## clean p(2×2)-reconstructed Si(100) surface with asymmetric dimers, gain peak (mostly the symmetric N-C stretch of CH3 bonded to N) in the infrared difference spectrum (after less before, reacting groups only, field normal to the surface, 20 cm-1 line width) of the step SiMe3(NMe2) → SiMe3* + NMe2*, 1.2 nm² cell
r²SCAN+rVV10 results
remark: the product may have lower forms
harmonic vibrational wavenumber ν̃: 999 cm^-1